Computed values

Q: What does rev-vdW-DF2//r2SCAN+rVV10 give for the reaction Al(CH3)3(g) → Al(CH3)2* + CH3* (dissociative adsorption; the two halves go to the two atoms of one dimer) at whichever two nearby dimer atoms give the lowest path (bare Ge and bare Ge) on clean Ge(001)-(2×1) (2.56 nm² cell) (remark: not checked against measurements)?
A: The energy change on going from the separated reactants to the product is -1.54 eV.

Task: estimate the r2SCAN+rVV10 result for the reaction Zr(CO)* + 4 F* → Zr vacancy + ZrF4(CO)(g) at a top Zr atom (originally bonded to 6 F) on amorphous ZrF4 (1.39 nm² cell) (remark: not checked against measurements; one site of one small amorphous model).
Answer: desorption energy (E_des) of the etch product 3.01 eV

Q: What does HSE06-D3(BJ) on r2SCAN+rVV10 geometries give for a bilayer of WSiGeN4 (N-Si-N-W-N-Ge-N from the bottom) on WSi2N4 sliding from AbBcBbA BcCaCcB to AbBcBbA CaAbAaC stacking (sites lettered from the bottom, anions in capitals, strained to a common lattice) (remark: not checked against measurements)?
A: The change in the electrostatic potential discontinuity, top-side minus bottom-side vacuum is -277.6 mV and the switchable 2D polarization (half the absolute change in out-of-plane dipole moment per unit area) is 1.229 pC/m.

Q: What does r2SCAN+rVV10 give for a short-circuited TaN(111)/Hf0.5Zr0.5O2(001)/TaN(111) capacitor with a polar Pca2_1 film and Ta-terminated electrodes (8 cation planes thick, ordered alloy, rock-salt TaN strained to fit the film, abrupt single-domain model, polarization counted from cubic fluorite, with 1/2 O removed and 1/2 F added for each outermost cation at its top interface, polarized toward the top interface, at the interface that the polarization points toward) (remark: not checked against measurements; an electrode reconstructed)?
A: The height of the film's outermost O atom relative to its last cation plane is 0.45 Å.